DFT results

Hf2TaO6Br (Cmcm) by r2SCAN+rVV10 → mass density 7.64 g/cm3, cohesive energy E_c 7.16 eV/atom
tetragonal Mn2Rh4GaGe (P4/nmm) by r2SCAN → mass density 10.08 g/cm3, E_hull (compound itself excluded from the hull) 6 meV per atom, cohesive energy E_c 5.02 eV/atom, electronic DOS g(E_F) 0.17 per eV per atom
monoclinic SrP2O4F4 (C2/c) by r2SCAN+rVV10 → mass density 3.70 g/cm3, E_hull (compound itself excluded from the hull) 9 meV per atom, cohesive energy E_c 5.12 eV/atom
HgWF6 (R-3) by r2SCAN → mass density 5.07 g/cm3, E_hull (compound itself excluded from the hull) 53 meV per atom, cohesive energy E_c 4.19 eV/atom
imiterite (Ag2HgS2) by r2SCAN+rVV10 → mass density 7.88 g/cm3, E_hull (compound itself excluded from the hull) -4 meV per atom, cohesive energy E_c 2.81 eV/atom [lab value: density 7.85 g/cm³ (imiterite)]
monoclinic Sc3IrC4 (C2/m) by PBE → mass density 6.65 g/cm3, E_hull (compound itself excluded from the hull) -13 meV per atom, cohesive energy E_c 6.90 eV/atom, electronic DOS g(E_F) 0.21 per eV per atom
cubic LuScFe3Co (P213) by r2SCAN → mass density 8.26 g/cm3, E_hull (compound itself excluded from the hull) 4 meV per atom, cohesive energy E_c 4.71 eV/atom, electronic DOS g(E_F) 0.33 per eV per atom
LaCuZn4Si2 (P4/mmm) by r2SCAN → mass density 6.28 g/cm3, E_hull (compound itself excluded from the hull) 37 meV per atom, cohesive energy E_c 3.23 eV/atom, electronic DOS g(E_F) 0.22 per eV per atom
rhombohedral GeAs2Te4 (R-3m) by r2SCAN+rVV10 → mass density 6.32 g/cm3, E_hull (compound itself excluded from the hull) 22 meV per atom, cohesive energy E_c 2.89 eV/atom [lab value: density 6.26 g/cm³ (trigonal, X-ray density)]
Rb4RaAs2 (Pnma) by r2SCAN+rVV10 → mass density 3.93 g/cm3, E_hull (compound itself excluded from the hull) 39 meV per atom, cohesive energy E_c 2.17 eV/atom
Ag3CuF6 (R-3) by r2SCAN+rVV10 → mass density 6.43 g/cm3, cohesive energy E_c 3.35 eV/atom
trigonal GdAl2Ge2 (P-3m1) by r2SCAN → mass density 5.64 g/cm3, E_hull (compound itself excluded from the hull) -63 meV per atom, cohesive energy E_c 4.27 eV/atom, electronic DOS g(E_F) 0.33 per eV per atom
orthorhombic Rb2AgVSe4 (Fddd) by r2SCAN+rVV10 → mass density 4.43 g/cm3, E_hull (compound itself excluded from the hull) 25 meV per atom, cohesive energy E_c 3.56 eV/atom
monoclinic ReO2Cl2 (C2/m) by r2SCAN+rVV10 → mass density 5.07 g/cm3, E_hull (compound itself excluded from the hull) 48 meV per atom, cohesive energy E_c 4.57 eV/atom
orthorhombic Sc2Pt (Fddd) by PBE → mass density 7.59 g/cm3, E_hull (compound itself excluded from the hull) 97 meV per atom, cohesive energy E_c 5.47 eV/atom, electronic DOS g(E_F) 1.13 per eV per atom
K2LiFeCl6 (P21/c) by r2SCAN+U+rVV10 → mass density 2.51 g/cm3, E_hull (compound itself excluded from the hull) 37 meV per atom